Computed values

Compound & Case & Functional & Remark & ΔETS relative to the clean surface (gas-phase reference for both) [eV] \\
\hline
reaction Cu(hfac)(vtms)* → Cu(CF3C(O)CC(CF3)O)(vtms)* + H* on Al-terminated θ-CuAl2(001) precovered with 5.5 C2H5 per nm² & 1.83 nm² cell, hfac: hexafluoroacetylacetonate, vtms: vinyltrimethylsilane, SiC5H12 & rev-vdW-DF2 & this method missed its lab check on clean surfaces' barriers; the surface itself rearranges; the layer rearranges into a higher form than its reference, and a lower one may exist; it binds differently on the clean surface & 4.00 \\
fragmentation of adsorbed Ti(CH₃)Cl₃ into adsorbed Ti(CH₃)Cl₂ and one chlorine adatom on the Si-terminated (111) face of C54 TiSi₂ precovered with iodine at an areal density of 5.9 atoms/nm² & surface cell area 1.36 nm² & RPBE//rev-vdW-DF2 & the layer has a lower arrangement that the search missed; it binds differently on the clean surface & 0.13 \\
H₂ dissociation (H₂* → 2 H*) on Ru(0001) with 9.8 preadsorbed NH per nm² & surface cell area 1.02 nm² & optB88-vdW//rev-vdW-DF2 & the same calculation in rev-vdW-DF2 missed its lab check on clean surfaces' barriers; the layer rearranges into a higher form than its reference, and a lower one may exist; getting through the layer probably has a higher barrier; it binds differently on the clean surface & 0.53 \\
AlCl₃* decomposition to AlCl₂* + Cl* over Al/Ir-terminated IrAl(110) with 15.6 atoms/nm² of predeposited iridium & surface cell area 1.02 nm² & r²SCAN+rVV10//rev-vdW-DF2 & the same calculation in rev-vdW-DF2 missed its lab check on clean surfaces' barriers; the clean surface's value is doubtful & -0.14 \\
dissociation of adsorbed Ni(CH₂CHCH₂)₂ into adsorbed Ni(CH₂CHCH₂) and CH₂CHCH₂ on mixed Al/Ni-terminated NiAl(110) precovered with 12.8 aluminum atoms per nm² & surface cell area 0.94 nm² & RPBE//rev-vdW-DF2 & the surface itself rearranges; it binds differently on the clean surface; the top lies below the separated reactants or products & -1.37 \\
elementary step RhCl(CO)₂* → Rh(CO)₂* + Cl* on RhAl(110) (Al/Rh termination) precovered with 5.9 Cl nm⁻² & surface cell area 1.01 nm² & RPBE//rev-vdW-DF2 & the saddle has no imaginary mode on a rigid slab; the clean surface's value is doubtful & 1.56 \\
surface reaction H₂O₂(ads) + Cl(ads) → OOH(ads) + HCl(ads) on Rh(111) bearing 6.0 preadsorbed Cl per nm² & surface cell area 1.01 nm² & optB88-vdW//rev-vdW-DF2 & the same calculation in rev-vdW-DF2 missed its lab check on clean surfaces' barriers; only an estimate, as no saddle converged; the clean surface's value is doubtful; the top lies below the separated reactants or products & 0.18 \\
splitting of adsorbed H₂ into 2 adsorbed hydrogen atoms on the molybdenum (321) surface carrying 2.4 cyclopentadienyl groups per square nanometer & surface cell area 1.67 nm² & rev-vdW-DF2 & this method missed its lab check on clean surfaces' barriers; the layer has a lower arrangement that the search missed; the clean surface's cell may differ in width & 0.06 \\